Si(100)-(2×1), with one OH and one H on each dimer, and every OH on the same side of the row, reaction O-H* + AlMe2(OiPr) → O-AlMe(OiPr)* + CH4 (first ligand exchange), 1.18 nm² cell; r2SCAN+rVV10 (remark: this method missed its lab check on barriers); energy barrier relative to the adsorbed reactants: 0.74 eV; transition-state energy relative to the separated reactants: -1.01 eV; reverse barrier from the adsorbed products: 1.39 eV